{"formula": "AgP2", "sg": "P21/c", "case": "(001) surface, 14.2 Å film", "xc": "DFT-PBE", "EA [eV]": 4.96}
{"formula": "GaAl2P3", "sg": "P3m1", "case": "(11-20) surface, 9.7 Å film", "xc": "DFT-PBE", "remark": "doubtful: it includes the strain energy of another functional's geometry", "specific surface energy [J/m^2]": 0.85}